Simulation summary

Calculations on an O atom (in C7H6O; bonded to C, and to Si of the surface) of reacted benzaldehyde (turned into C8H9O (with CH3 from the slab, on Si)) on SiO<sub>2</sub>(101) (α-cristobalite, OSiMe3: 2.4 nm⁻², OH: 2.4 nm⁻²) (coverage 0.61 per nm²) with HSE06 ΔSCF on r2SCAN+rVV10 geometries (remark: its lab check passed, but had no case like this; one of several forms of this termination; other products may be lower) yield an O 1s core ionization energy (relative to the vacuum level of the surface with no adsorbate, calibrated using one experimental peak) of 536.51 eV and an O 1s relative binding energy (substrate line set to zero) of -0.72 eV.